First-principles data

crystal; space group; system; theory; remark; result
amorphous Al2O3 on amorphous In3GaZn2O8; -; "O atom (bonded to 1 Al at 1.80 Å, 1 Ga at 1.87 Å and 1 In at 2.20 Å; 0.2 Å into the amorphous Al2O3 from the interface) in a stack"; PBEsol ΔSCF on HSE06 geometries; "atoms' shifts narrowly missed their lab check; one small model of the interface; includes this model's interface dipole"; "core-level O 1s binding-energy shift (relative to the mean line inside the amorphous In3GaZn2O8) 0.73 eV; initial-state part of the O 1s shift (relative to the mean line inside the amorphous In3GaZn2O8) 0.10 eV; final-state (screening) part of the O 1s shift (relative to the mean line inside the amorphous In3GaZn2O8) 0.63 eV"
initially bare monoclinic ZrO2(-111), after replacing 3.0 O per nm² by 2 Cl each; -; reaction O(surface) + Cl2(g) → 2 Cl(surface) + 1/2 O2(g), 1.33 nm² cell; RPBE//r2SCAN+rVV10; not checked against measurements; mean reaction energy (from zero up to this coverage) -0.28 eV
the reaction C2H5* → C2H4* + H* on Ru/Si-terminated CsCl-type RuSi(110); -; -; harmonic transition-state theory on optB88-vdW//rev-vdW-DF2; the same calculation in rev-vdW-DF2 missed its lab check on barriers; "log10 of the forward rate constant in s⁻¹ (200 °C) 3.2; log10 of the forward rate constant in s⁻¹ (300 °C) 4.8; log10 of the forward rate constant in s⁻¹ (400 °C) 6.0; log10 of the backward rate constant in s⁻¹ (300 °C, per site at unit coverages) 5.0"
gaseous ZnC7H15NS2 in the saturated vapor over solid Zn2(S2CNEt2)2(Et)2; -; molecular crystal, space group P21/c, 2 formula units per primitive cell; r2SCAN+rVV10//rev-vdW-DF2; "the same calculation in rev-vdW-DF2 missed its lab check on differences between like compounds; melting and decomposition are ignored"; mole fraction (at the temperature where the vapor pressure is 1 Torr) 1
a-Ga2O3; -; "O atom (bonded to 3 Ga; 3.53 Å from the defect) at an O vacancy (charge 0; the missing O was bonded to 2 Ga; nearest metals Ga at 1.3 Å, Ga at 1.6 Å, Ga at 3.0 Å, Ga at 3.5 Å and Ga at 3.7 Å)"; HSE06 on r2SCAN geometries; "such values missed their lab check; a learned potential made the glass; includes a lasting rearrangement of the glass"; quadrupole coupling C_Q of ¹⁷O 5.60 MHz
baddeleyite-type HfO2; -; W in an interstitial position, charge +2, atom: O with 1 W at 2.16 Å, 4 Hf at 2.18 to 2.82 Å and 1 O at 2.60 Å, 2.2 Å from the defect; r2SCAN; -; "Bader charge of O (ground state) -1.33 e; change in the Bader charge of O (from the perfect crystal) 0.02 e"
wurtzite GaN with Mg on 12.5% of the cation sites and Si on 12.5% of the cation sites; -; stress-free, one quasi-random Ga36Mg6Si6N48 cell, uniform polarization reversal through the layered hexagonal structure; PBEsol; not checked against measurements; "switching barrier 395.9 meV per formula unit; energy of the reversed state relative to the start, with the dopants left in place 1.5 meV per formula unit; spontaneous polarization (half the charge switched along c) 134.3 μC/cm²"
the gas-phase dissociation Co(CO)2(NO)⁻ → Co(CO)2 + NO⁻; -; -; ωB97M-V//ωB97X-D3(BJ); "not checked against measurements; the double hybrid and the other functionals disagree; spin-contaminated"; dissociation energy at 0 K 2.96 eV
Ir(CH2CHCH2)(CO)3* → Ir(CH2CCH2)(CO)3* + H* on Ir(111); -; -; r2SCAN+rVV10//rev-vdW-DF2; "this method puts whole depositions too far uphill; a bond is so stretched that an adsorbate may be little more than its pieces; a ligand is bound by another atom than usual"; reaction energy (each species adsorbed separately) -0.32 eV
production of SiH3⁻ plus Sn(SiH3) by dissociative attachment of a free electron to vapor-phase Sn(SiH3)2; -; -; ωB97M-V//ωB97X-D3(BJ); not checked against measurements; thermochemical threshold energy at 0 K 0.78 eV
Al2O3(0001) (α phase, clean surface); -; "W atom (in F4W; bonded to 4 F, and to 3 O of the surface) of reacted WF6 (split into F4W (on Al and O) and 2 × F (on Al)), coverage = 0.73/nm2"; HSE06 ΔSCF on r2SCAN+rVV10 geometries; "its lab check passed, but had no case like this; its calibration, in a metal, may not carry over; other products may be lower; less sure, as electrons probably drifted into a level that the hole pulls down; functionals disagree widely; less sure for a transition metal in a compound"; core-level W 4f7/2 binding energy (from the vacuum level of the adsorbate-free surface, calibrated to one measured line) 43.09 eV
one Mo atom on unsupported perfect graphene; -; -; HSE06+rVV10 on r2SCAN+rVV10 geometries; "not checked against measurements; assumes that the spin changes freely"; barrier to pass through the sheet from where it lands 7.73 eV
amorphous In-Zn oxide (In:Zn = 1:2); -; "metal with a share of the trapped electrons at interstitial H (charge -1; with two electrons trapped on metals)"; r2SCAN ΔSCF; "not checked against measurements; a learned potential made the glass; without the cell's charged background, about 0.2 eV higher per unit of positive charge; most sites may ionize in a larger cell; most sites are probably less stable than at charge +1"; "core-level Zn 2p binding-energy shift (relative to its element's mean in the defect-free film, mean over 4 sites where that is Zn) 0.14 eV; core-level Zn 2p binding-energy shift (relative to its element's mean in the defect-free film, lowest of 4 sites where that is Zn) -0.03 eV; core-level Zn 2p binding-energy shift (relative to its element's mean in the defect-free film, highest of 4 sites where that is Zn) 0.52 eV"
alpha-quartz SiO2; No. 154; Br incorporated on the O sublattice, total magnetic moment 0 μB for q = +1 and 1 μB for q = 0; r2SCAN; "one vibration describes it poorly; such barriers missed their lab check, and real ones can be far lower"; classical capture barrier from the configuration-coordinate curves (hole capture at charge 0) 0.71 eV
HfO2 on (001)-oriented Ge; -; "O atom (bonded to 2 Hf at 1.97 to 2.03 Å with an angle of 111°; 1.2 Å into the amorphous HfO2 from the interface) in a stack"; HSE06; one small model of the interface; intrinsic-atomic-orbital (IAO) charge of O (ground state) -0.80 e
VN; No. 187; vacancy-mediated Ru diffusion, substituting for N, as a complex with a vacant N site; r2SCAN; "this method missed its lab check; an upper bound; a lower path may be missing"; activation energy of diffusion at a fixed vacancy concentration 2.20 eV
a-In–Ga–Zn–O with cation ratio In:Ga:Zn = 2:1:2; -; "O atom (bonded to 1 In, 1 Ga and 2 Zn; 2.86 Å from the defect) at an O vacancy holding one H (charge -1; as H on metal; the missing O was bonded to 1 In, 1 Ga and 1 Zn; nearest metals Ga at 1.8 Å, Zn at 2.0 Å, In at 2.5 Å, Zn at 3.0 Å and Zn at 3.3 Å)"; HSE06 on r2SCAN geometries; "such values missed their lab check; a learned potential made the glass; it may ionize in a larger cell; metals trap two of the electrons, and in HSE06 such forms are almost never as stable as charge +1; includes a lasting rearrangement of the glass"; quadrupole coupling C_Q of ¹⁷O -3.04 MHz
BH adsorbed on Mo(110) with an Cl precoverage of 8.9 nm⁻²; -; 1.12 nm² of surface per periodic cell; r2SCAN+rVV10//rev-vdW-DF2; the same calculation in rev-vdW-DF2 missed its lab check on clean surfaces; "formation energy (against BH3(g) and H2(g)) -1.13 eV; change in adsorption energy from the clean surface (positive if weaker) 0.67 eV"
pristine Cu(111); -; methoxytrimethylsilane adsorbed, cell footprint 0.88 nm²; r2SCAN+rVV10; -; molecular adsorption energy (negative if bound) -0.69 eV
a-In–Ga–Zn–O with cation ratio In:Ga:Zn = 5:1:6; -; "O atom (of a hydroxyl; neighbours Zn at 2.05 Å (which has 4 O), In at 2.10 Å (6 O), In at 2.54 Å (6 O); H at 0.971 Å; 0.97 Å from the defect) at interstitial H (charge +1; as a hydroxyl; nearest metals Zn at 2.2 Å, Zn at 2.5 Å, In at 2.6 Å, In at 2.7 Å and Ga at 2.9 Å)"; HSE06 ΔSCF on r2SCAN geometries; "a learned potential made the glass; without the cell's charged background, about 0.2 eV higher per unit of positive charge"; core-level O 1s binding-energy shift (relative to its element's mean in the defect-free film) 1.86 eV
the aqueous cleavage of the Si-H bond of Si(GeH3)2(OH)-H (a cluster model of SiGe) by HF; -; 3 further explicit waters, etchant at 1 mol/L, associative path; r2SCAN-D4/SMD//B3LYP-D4; this method missed its lab check; "Gibbs energy barrier at 25 °C (largest rise from the reactants or any minimum reached first) 51.4 kJ/mol; log10 of the Eyring rate per bond in s⁻¹ (25 °C, 1 mol/L of etchant) 3.8"
gas-phase reaction ScMe3 + H2O → ScMe2(OH) + CH4; -; -; ωB97M-V//PBE0-D3(BJ); not checked against measurements; "reaction enthalpy at 298 K -198.1 kJ/mol; Gibbs energy of reaction at 298 K and 1 bar -192 kJ/mol; Gibbs energy of reaction at 500 K and 1 bar -188 kJ/mol; Gibbs energy of reaction at 700 K and 1 bar -183 kJ/mol"
trigonal Te; No. 152; C in an interstitial position; HSE06; -; "distance from the C atom to its nearest neighbour, Te (charge +2) 2.04 Å; distance from the C atom to its nearest neighbour, Te (charge +1) 2.04 Å; distance from the C atom to its nearest neighbour, Te (charge 0) 2.04 Å; distance from the C atom to its nearest neighbour, Te (charge -1) 2.04 Å; distance from the C atom to its nearest neighbour, Te (charge -2) 2.03 Å"
CHCHCHCHCH adsorbed on Rh(111) with an O precoverage of 9.9 nm⁻²; -; 1.01 nm² of surface per periodic cell; rev-vdW-DF2; "the layer rearranges into a higher form than its reference, and a lower one may exist; the search may have missed a lower arrangement of the layer"; "net Bader charge on the adsorbate -0.06 e; work function change on adsorption -1.22 eV; highest harmonic wavenumber of the adsorbate 3096 cm-1"